Simulation summary

SiC3 [C2/m] by HSE06 -> theoretical minimum direct band gap 1.00 eV